{"formula": "corundum-type In2O3", "sg": "R-3c", "case": "-4.5% uniaxial strain along [1-100]", "xc": "DFT (r2SCAN)", "remark": "doubtful", "harmonic average of the effective mass of holes over crystal directions [m_0]": 1.391}